Computed values

Compound  Space group  Case  Functional  Remark  Result
Al2In2PAs2Sb  Pmm2  -  HSE03  -  computed band gap E_g 0.96 eV
SnGeSeTe  Pm, no. 6  two-dimensional crystal, 2-layer slab  r2SCAN+rVV10  doubtful  ionization potential (IP) 4.16 eV